First-principles data

At the r2SCAN on r2SCAN+rVV10 geometries level, reacted MoO2Cl2 (turned into Cl2FMoO2 (with F from the slab, on F and Sn)) on fluorinated (110) surface of rutile SnO$_2$ with 4.7 terminal and 4.7 bridging F atoms per nm² (coverage 0.78 × 10¹⁴ cm⁻²) (remark: other products may be lower) shows a change in vacuum level on adsorption (after minus before) of 0.20 eV.
At the r2SCAN+rVV10 level, MoCl$_5$ on chlorinated r-TiO$_2$(110) with terminal and bridging Cl densities of 2.6 and 2.6 nm⁻² (undissociated, 0.87 molecules/nm²) shows a net charge of the adsorbed species by Bader partitioning of -0.01 e, an E$_{vac}$(after adsorption) − E$_{vac}$(before adsorption) of 0.02 eV and an absolute net spin population of the adsorbate from Hirshfeld analysis of 0.96 μ_B.
At the rev-vdW-DF2//r2SCAN+rVV10 level, the etch reaction SnF4(s) + 4 CH3COOH(g) → Sn(CH3COO)4(g) + 4 HF(g) of bulk SnF4 in I4/mmm (remark: only r2SCAN+rVV10 has a lab check's verdict) shows an energy of the overall reaction per atom removed of 0.94 eV.
According to LAK ΔSCF on r2SCAN geometries, a Ga atom (with a share of the trapped electrons; neighbours O at 1.84, 1.91 and 1.95 Å; nearest metal Ga at 2.52 Å; 1.59 Å from the defect) at an O vacancy (charge 0; the missing O was bonded to 2 Ga and 1 Zn; nearest metals Ga at 1.5 Å, Ga at 1.6 Å, Zn at 2.4 Å, Zn at 3.1 Å and Ga at 3.2 Å) in amorphous gallium-zinc oxide (2:1 Ga:Zn) (remark: not checked against measurements; a learned potential made the glass) has a Ga 2p BE shift vs. mean Ga BE of the defect-free film of -0.53 eV.
At the HSE06 level, interstitial O near the interface of monoclinic ZrO2(001) on amorphous SiO2 (2.4 Å into the monoclinic ZrO2 from interface 1, bonded to 1 O at charge +2, bonded to 1 Si + 1 Zr at charge -2) (remark: one site in one model; the defect moves or rebonds away from this site; this method missed its lab check) shows a Fermi-contact term A$_{iso}$ for O-17, atom of highest spin density, q = -1 of -68.3 MHz.
At the LC-ωPBE-D3(BJ)/SMD//B3LYP-D4 level, the breaking of the Si-N bond by F⁻(aq) in silicon nitride modeled as the cluster Si(NH$_2$)$_2$(OH)-NHSiH$_3$ (1 explicit waters beyond the reactants, c(etchant) = 1 mol/L, associative) (remark: this method missed its lab check; in ωB97M-V/SMD it lies below a neighboring minimum, so is no barrier from that side; with so few waters the separated reactants lie too high, so the etchant seems too reactive) shows a Gibbs energy ΔG at 25 °C of transition state 3 (silicon–nitrogen bond cleavage accompanied by hydrogen transfer) referenced to infinitely separated reactants of 53.4 kJ/mol.
At the ωB97M-V/SMD//B3LYP-D4 with 12 explicit outer waters level, the reaction of [Cd(C$_3$H$_3$O$_4$)(H$_2$O)$_5$]⁺ with H$_2$O in water to give [Cd(C$_3$H$_2$O$_4$)(H$_2$O)$_6$] and H⁺ (ligand, in any protonation state: malonate) (remark: this method missed its lab check; the method's mean absolute error on like measurements is 1.6 log units) shows a negative base-10 logarithm of the acid dissociation constant at 25 °C of 4.8 and a Δ$_r$G⦵(25 °C) of 27.5 kJ/mol.
According to PBE0-D3(BJ) on r2SCAN+rVV10 geometries, one Kr atom in amorphous-phase InGaZnO$_4$ (energetically preferred site in one glass model, centered 1.2 Å from the nearest atom of the unperturbed network, closest approach Kr–O at 2.70 Å) (remark: not checked against measurements; a learned potential made the glass; bonds of the glass change) has a binding energy of the dissolved species in the host (free gas as zero, negative if bound) of 1.85 eV.